an interstitial O2 molecule in amorphous InGaZnO4 of low density (4.75 g/cm³), at a site beside a void where it rests at charge 0 as a triplet O2 molecule, with O bonded to no metal, and O bonded to no metal; DFT-HSE06 (remark: a learned potential made the glass; not checked against measurements, and a related check on crystals missed; one site in one model); effective U parameter (correlation energy) 0.30 eV
α-SiO$_2$(0001) (quartz) with 9.7 geminal Si–OH groups per nm², C atom (in C12H33HfN4; bonded to 3 H and C; C-C 1.51 Å) of reacted Hf(NEtMe)4 (turned into C12H33HfN4 (with H from the slab, on O)), adsorbed at a surface density of 0.70 × 10¹⁴ per cm²; PBEsol ΔSCF on r²SCAN+rVV10 geometries (remark: its lab check passed, but had no case like this; other products may be lower); C 1s binding energy (referenced to the vacuum level of the adsorbate-free surface, calibrated to one measured line) 290.62 eV
polar o-phase (Pca21) HfO$_2$ (001) film with 6 layers of metal ions and vacuum on both sides, polar axis along c, under +3% biaxial strain, 1 OH⁻ adsorbed on the positive surface and 1 H⁺ on the negative surface per 28 Å² cell; r²SCAN+rVV10 (remark: the same calculation in HSE06 missed its lab check; sensitive to the arrangement of H; the k-mesh can miss a band edge); E$_{vac}$ − E$_{VBM}$(bulk) at the positive polar surface 6.91 eV; ionisation potential from the bulk valence band maximum at the negatively polarised face 6.37 eV
bare α-Al2O3(0001), surface Al atom (bonded to 3 O, and to F of the adsorbate; 0.6 Å above the adsorbate-free surface's top heavy atom) beside intact adsorbed MoF6, coverage 0.73 per nm²; r²SCAN ΔSCF on r²SCAN+rVV10 geometries (remark: its lab check passed, but had no case like this; partly dissociated, with a bond stretched by over 18%; at best metastable, as a reacted form is lower; a bond of the surface opens); ΔBE(Al 2p3/2) vs. the substrate peak 0.80 eV; initial-state contribution to the Al 2p3/2 core-level shift relative to the substrate peak 0.34 eV; Al 2p3/2 core-level shift from the substrate line (final-state part only) 0.46 eV
Cu (space group Fm$\bar{3}$m), S adatom on the (100) surface, S adsorbed at the step and coordinated to 2 Cu in the edge row and 2 Cu in the terrace, on unreconstructed stepped (9 $\bar{1}$ 1) with 11.4 Å terraces and steps parallel to [011], one S every 7.6 Å along the step; DFT-PBEsol (remark: converged only to about 0.04 eV); ΔΦ relative to the clean surface 0.26 eV
the reaction AlCpI2* → AlI2* + (Cp)* on Al-terminated γ-TiAl(110); RPBE//rev-vdW-DF2 (remark: this method puts whole depositions too far uphill); reaction energy for separately adsorbed reactants and products -0.48 eV
gas-phase reaction AlH2(NHMe) → AlH + MeNH2; ωB97M(2)//PBE0-D3(BJ) (remark: not checked against measurements); ΔH_298K for the reaction 212.4 kJ/mol
cyclo[C(CH)CH(O)CHCCCH]_ad → CHCCHCCCHCHO_ad on the (10$\bar{1}$1) surface of Ru; optB88-vdW//rev-vdW-DF2 (remark: the same calculation in rev-vdW-DF2 missed its lab check); E$_{TS}$ − E$_{IS}$, with the adsorbed reactant as initial state 1.03 eV
Mo (space group Im$\bar{3}$m), unsupported (100) film with a thickness of 3.94 nm, made, thickness of 25 atomic planes; RPBE on rescaled r²SCAN geometries (remark: this method missed its lab check on elements' work functions); workfunction ϕ 3.65 eV
amorphous indium gallium zinc oxide with an atomic ratio of In:Ga:Zn = 1:2:1, O atom (neighbours Ga at 1.86 Å (which has 5 O), Zn at 1.91 Å (4 O), In at 2.06 Å (5 O); 2.53 Å from the defect) at an O vacancy (charge +2; the missing O was bonded to 1 In and 2 Ga; nearest metals In at 1.8 Å, Ga at 1.9 Å, Ga at 2.2 Å, Ga at 3.5 Å and Zn at 3.7 Å), 1 eV broadening, energies calibrated against the measured ZnO peak; LAK with a full core hole on r²SCAN geometries (remark: such values missed their lab check; a learned potential made the glass; includes a lasting rearrangement of the glass); photon energy at which the O K-edge absorption cross section first reaches 0.25 Mb 531.44 eV; O K-edge XAS centroid (528–548 eV) 538.90 eV; O K-edge XAS peak position (1st of 4 peaks) 534.9 eV; position of the 2nd of 4 oxygen K-edge absorption peaks 538.5 eV; hν at O K-edge XAS peak 3 of 4 541.2 eV; oxygen K-edge absorption peak energy (4th of 4 peaks) 543.8 eV
(0001)-oriented wurtzite-type Al$_{0.67}$Sc$_{0.33}$N between Hf(0001) electrodes at zero bias, 8-cation-layer film, minority cations ordered in zigzag chains, hcp-Hf electrodes strained to the film lattice, monodomain; r²SCAN+rVV10 (remark: not checked against measurements; an interface reacted; a band edge is near the Fermi level in r2SCAN+rVV10, so carriers may spill into the film); P$_⊥$ (E = 0, mid-film structure, vs. layered hexagonal) 107.9 μC/cm2; electric displacement field at the center of the film 110.0 μC/cm2
one F atom adsorbed on clean p(2×2)-reconstructed Si(100) with asymmetric dimers; HSE06//r²SCAN+rVV10 (remark: the same calculation in r2SCAN+rVV10 missed its lab check on barriers; may depend on the cell and k-mesh); E$_a$ for hopping along the fast-diffusion direction 2.021 eV